| compound | symmetry | theory | result |
|---|---|---|---|
| Tl₅IF₄ | No. 12 | r2SCAN shifted to the HSE06 gap+SOC | static refractive index n(0) 2.33; optical dielectric constant 5.44; RI at 589 nm 2.55; birefringence Δn at long wavelengths 0.226; birefringence at a wavelength of 589 nm 0.328; direct absorption edge (α = 1 μm⁻¹) 2.65 eV |
| La₂Pd₃CuSb₄ | No. 115 | r²SCAN | σ_abs/V for a small spherical nanoparticle in water at λ = 400–700 nm 16 μm²/μm³; σ_abs/V for a small spherical nanoparticle in water at λ = 700–1350 nm 7.5 μm²/μm³ |